First-principles data

We ran r2SCAN + transition-state theory with a kT/h prefactor on an O vacancy near the interface of SiO₂ on relaxed Si₀.₂₅Ge₀.₇₅(001) (0.1 Å into the Si0.25Ge0.75 from interface 1, total charge 0, reaction: Si-Si + H2 → Si-H + H-Si) (remark: one path at one site in one model; may include a change elsewhere in the stack; the reactants have a lower arrangement; not checked against measurements) and found that its base-10 logarithm of the zero-point-corrected forward rate in s⁻¹ at 125 °C is -14.7 and its base-10 logarithm of the zero-point-corrected forward rate in s⁻¹ at 400 °C is -3.2. We ran HSE06 + transition-state theory with a kT/h prefactor on a Si dangling bond with three Si back-bonds in the near-interface region of Si(001) covered by HfO₂ (0.7 Å into the Si from interface 2, the lower (001) face of Si against HfO2, total charge 0, reaction: among the atoms of Si-H + HCl, a step that breaks Si-H, O-H and Hf-Cl and forms Si-Cl, Hf-Cl, Hf-H and H-H) (remark: one path at one site in one model; a more direct path may be much lower; not checked against measurements) and found that its base-10 logarithm of the zero-point-corrected forward rate in s⁻¹ at 125 °C is -5.5, its base-10 logarithm of the zero-point-corrected forward rate in s⁻¹ at 400 °C is 2.3, its log10 of the backward rate constant in s⁻¹, including ZPE correction, at 125 °C is -7.5 and its log10 of the backward rate constant in s⁻¹, including ZPE correction, at 400 °C is 1.1. We ran r2SCAN + transition-state theory with a kT/h prefactor on an O vacancy near the interface of amorphous Al2O3 on amorphous SiO2 (6.1 Å into the amorphous SiO2 from interface 1, total charge +1, reaction: among the atoms of Si-H-Si, a step that breaks Si-H and forms O-H) (remark: one path at one site in one model; a more direct path may be much lower; may include a change elsewhere in the stack; more than one step, with one saddle converged; not checked against measurements) and found that its base-10 logarithm of the zero-point-corrected forward rate in s⁻¹ at 125 °C is -26.3, its base-10 logarithm of the zero-point-corrected forward rate in s⁻¹ at 400 °C is -10.0, its log10 of the backward rate constant in s⁻¹, including ZPE correction, at 125 °C is 2.3 and its log10 of the backward rate constant in s⁻¹, including ZPE correction, at 400 °C is 6.9. When a regular Si-Si bond near the interface of SiO2 on relaxed Si0.5Ge0.5(001) (0.7 Å into the Si0.5Ge0.5 from interface 2, total charge 0, reaction: Si-Si + H2O → Si-OH + H-Si) is calculated with r2SCAN + transition-state theory with a kT/h prefactor (remark: one path at one site in one model; not checked against measurements), the base-10 logarithm of the zero-point-corrected forward rate in s⁻¹ at 125 °C is -6.8, the base-10 logarithm of the zero-point-corrected forward rate in s⁻¹ at 400 °C is 1.5, the log10 of the backward rate constant in s⁻¹, including ZPE correction, at 125 °C is -5.5 and the log10 of the backward rate constant in s⁻¹, including ZPE correction, at 400 °C is 2.2. When a Ge dangling bond with three Ge back-bonds in the near-interface region of Ge(001) covered by HfO₂ (0.7 Å into the Ge from interface 2, the lower (001) face of Ge against HfO2, total charge 0, reaction: Ge-H + H2O → Ge-OH + H2) is calculated with HSE06 + transition-state theory with a kT/h prefactor (remark: one path at one site in one model; may include a change elsewhere in the stack; not checked against measurements), the base-10 logarithm of the zero-point-corrected forward rate in s⁻¹ at 125 °C is -4.4, the base-10 logarithm of the zero-point-corrected forward rate in s⁻¹ at 400 °C is 2.9, the log10 of the backward rate constant in s⁻¹, including ZPE correction, at 125 °C is -8.1 and the log10 of the backward rate constant in s⁻¹, including ZPE correction, at 400 °C is 0.7. We ran HSE06 + transition-state theory with a kT/h prefactor on a dangling-bond center P2O≡In• near the interface between Al₂O₃ and an In-terminated InP(001) substrate (0.4 Å into the InP from interface 2, the lower cation-terminated (001) face of InP against Al2O3, total charge 0, reaction: In-H → H in one of that atom's back bonds) (remark: one path at one site in one model; the bonds that change differ from those named; not checked against measurements) and found that its base-10 logarithm of the zero-point-corrected forward rate in s⁻¹ at 125 °C is -1.8 and its base-10 logarithm of the zero-point-corrected forward rate in s⁻¹ at 400 °C is 4.4. When a Ge dangling bond (backed by three Ge) near the interface of GeO2 on Ge(001) (0.9 Å into the Ge from interface 1, total charge 0, reaction: Ge-H + NH3 → Ge-NH2 + H2) is calculated with HISS + transition-state theory with a kT/h prefactor (remark: one path at one site in one model; a route with other bond changes is lower; an end point may not be fully relaxed; not checked against measurements), the base-10 logarithm of the zero-point-corrected forward rate in s⁻¹ at 125 °C is -10.2, the base-10 logarithm of the zero-point-corrected forward rate in s⁻¹ at 400 °C is -0.6, the log10 of the backward rate constant in s⁻¹, including ZPE correction, at 125 °C is -9.9 and the log10 of the backward rate constant in s⁻¹, including ZPE correction, at 400 °C is -0.4. When near-interface O vacancy in Al₂O₃/Ge(001) (6.0 Å into the amorphous Al2O3 from interface 1, the upper (001) face of Ge against Al2O3, total charge +1, reaction: H in the O vacancy → the vacancy + H on a nearby anion) is calculated with r2SCAN + transition-state theory with a kT/h prefactor (remark: one path at one site in one model; a route with other bond changes is lower; not checked against measurements), the base-10 logarithm of the zero-point-corrected forward rate in s⁻¹ at 125 °C is -24.9, the base-10 logarithm of the zero-point-corrected forward rate in s⁻¹ at 400 °C is -9.2, the log10 of the backward rate constant in s⁻¹, including ZPE correction, at 125 °C is 4.2 and the log10 of the backward rate constant in s⁻¹, including ZPE correction, at 400 °C is 8.0. When a Si dangling bond with three Si back-bonds in the near-interface region of Si(001) covered by HfSiO₄ (0.5 Å into the Si from interface 2, the lower (001) face of Si against HfSiO4, total charge 0, reaction: Si• + HF → Si-F + H) is calculated with r2SCAN + transition-state theory with a kT/h prefactor (remark: one path at one site in one model; the released atom ends up bonded, not free; not checked against measurements), the base-10 logarithm of the zero-point-corrected forward rate in s⁻¹ at 125 °C is -2.5, the base-10 logarithm of the zero-point-corrected forward rate in s⁻¹ at 400 °C is 4.0, the log10 of the backward rate constant in s⁻¹, including ZPE correction, at 125 °C is -7.5 and the log10 of the backward rate constant in s⁻¹, including ZPE correction, at 400 °C is 1.1.